{"compound": "polar o-HfO2 (011) (bulk Pmn2_1, free-standing slab, 3 cation layers)", "system": "indexed on a 3.4 × 5.1 × 3.8 Å cell, bare, faces named by its polarization as cut", "method": "r²SCAN+rVV10", "remark": "not checked against measurements; the film left that phase as it relaxed, and what it became depends on the search", "mean cation Bader charge QB in cation layer 1 from the positively polarised surface [e]": 2.63, "mean cation Bader charge QB in cation layer 2 from the positively polarised surface [e]": 2.67, "mean cation Bader charge QB in cation layer 3 from the positively polarised surface [e]": 2.63}
{"compound": "free-standing (101) slab of nonpolar orthorhombic (Pbcn) ZrO2 with 8 cation layers", "system": "indexed on a 5.0 × 5.6 × 5.2 Å cell, with 3 H2O taken up on each face per 41 Å² cell", "method": "r²SCAN+rVV10", "remark": "not checked against measurements; the Pbcn crystal isn't quite a minimum", "mean Bader charge of the cations in cation layer 1, counted inward from the surface and averaged over the two faces [e]": 2.68, "mean Bader charge of the cations in cation layer 2, counted inward from the surface and averaged over the two faces [e]": 2.69, "mean Bader charge of the cations in cation layer 3, counted inward from the surface and averaged over the two faces [e]": 2.68, "mean Bader charge of the cations in cation layer 4, counted inward from the surface and averaged over the two faces [e]": 2.68}
{"compound": "free-standing (001)-cut slab of Pbca TiO2 (brookite) containing 7 layers of metal atoms", "system": "indexed on a 9.2 × 5.4 × 5.1 Å cell, bare", "method": "r²SCAN+rVV10", "remark": "not checked against measurements", "mean Bader charge of the cations in cation layer 1, counted inward from the surface and averaged over the two faces [e]": 2.24, "mean Bader charge of the cations in cation layer 2, counted inward from the surface and averaged over the two faces [e]": 2.34, "mean Bader charge of the cations in cation layer 3, counted inward from the surface and averaged over the two faces [e]": 2.35, "mean Bader charge of the cations in cation layer 4, counted inward from the surface and averaged over the two faces [e]": 2.35}
{"compound": "T-phase (P42/nmc) Hf0.5Zr0.5O2 (001) film with 6 layers of metal ions and vacuum on both sides", "system": "indexed on a 3.6 × 3.6 × 5.2 Å cell, Hf and Zr in alternate planes, in-plane lattice relaxed, with areas as cut, bare", "method": "r²SCAN+rVV10", "remark": "not checked against measurements; the film left that phase as it relaxed, and what it became depends on the search", "mean Bader charge of the cations in cation layer 1, counted inward from the surface and averaged over the two faces [e]": 2.61, "mean Bader charge of the cations in cation layer 2, counted inward from the surface and averaged over the two faces [e]": 2.65, "mean Bader charge of the cations in cation layer 3, counted inward from the surface and averaged over the two faces [e]": 2.66}